{"compound": "Ti7Ta8SnC16 (titanium tantalum tin carbide)", "space_group": "P-1", "method": "r2SCAN", "shear modulus [GPa]": 207, "Young's modulus [GPa]": 501}
{"compound": "Sr7Cu8PdO16 (strontium copper palladium oxide)", "space_group": "C2/m", "method": "r2SCAN+U", "shear modulus [GPa]": 68, "Young's modulus [GPa]": 173}
{"compound": "ZrSiTe", "space_group": "P4/nmm", "method": "r2SCAN+rVV10", "shear modulus [GPa]": 44, "Young's modulus [GPa]": 103}
{"compound": "Ni2Ga2Ge (nickel gallium germanide)", "space_group": "P-3m1", "method": "PBEsol", "shear modulus [GPa]": 64, "Young's modulus [GPa]": 166}
{"compound": "ThScGe4 (thorium scandium germanide)", "space_group": "Amm2", "method": "r2SCAN", "shear modulus [GPa]": 58, "Young's modulus [GPa]": 144}
{"compound": "Sc4In3Al", "space_group": "P4/mmm", "method": "r2SCAN", "shear modulus [GPa]": 44, "Young's modulus [GPa]": 111}
{"compound": "CaMgAg", "space_group": "Pnma", "method": "r2SCAN+rVV10", "shear modulus [GPa]": 17, "Young's modulus [GPa]": 46}
{"compound": "MgZn2-type Ni2U", "method": "r2SCAN", "shear modulus [GPa]": 59, "Young's modulus [GPa]": 156}
{"compound": "Sr3Hg2Tl intermetallic", "space_group": "Cmmm", "method": "r2SCAN+rVV10", "shear modulus [GPa]": 20, "Young's modulus [GPa]": 50}
{"compound": "Hf2MoC3", "space_group": "P-3m1", "method": "LDA", "shear modulus [GPa]": 213, "Young's modulus [GPa]": 516}
{"compound": "Cu2K2GeSe4", "space_group": "Ibam", "method": "r2SCAN+rVV10", "shear modulus [GPa]": 14, "Young's modulus [GPa]": 37}
{"compound": "Mg2ZnO3 (magnesium zinc oxide)", "space_group": "Immm", "method": "r2SCAN+rVV10", "shear modulus [GPa]": 113, "Young's modulus [GPa]": 281}